DFT results

crystal  case  functional  remark  separation of the two outermost atomic planes [Å]  height of the middle anion above the metals' mean [Å]  out-of-plane dipole moment per unit area P_2D (positive upward) [pC/m]  electrostatic potential jump across the slab, top minus bottom vacuum [V]
an α-In2Se3-type monolayer of AlGaSe2Te (Se-Al-Te-Ga-Se from the bottom)  relaxed from a polar start, fourfold metal below and sixfold above  PBEsol  not checked against measurements; rough, as the gap is nearly or fully closed; the polar form is unstable; another form is lower than the polar one  6.73  0.340  -9.66  -1.091
α-In2Se3-type monolayer of Ga2SeTe2 (Se-Ga-Te-Ga-Te from the bottom)  polar starting point (bottom metal in tetrahedra, top metal in octahedra), relaxed  r2SCAN  not checked against measurements; rough, as the gap is nearly or fully closed; the polar form is unstable; another form is lower than the polar one  6.75  0.409  -4.95  -0.559